DFT results

At the HSE03 level, KGe3P3 (Pmc21) ((001) in-plane biaxial strain of -1.2%) shows a calculated energy band gap of 1.39 eV. According to PBEsol, Sc2PCl3 (P4/mmm) (+3% uniaxial strain along [110], other dimensions held) has a calculated energy band gap of 0.00 eV. At the HSE06@PBE level, InGaAlN3 (Cm) ((001) in-plane biaxial strain of +3%) shows a calculated energy band gap of 2.16 eV. At the PBE0 level, lithium tetrabromogallate (LiGaBr4) (Cmmm) (in the LiAlBr4 lattice) shows a calculated energy band gap of 3.13 eV.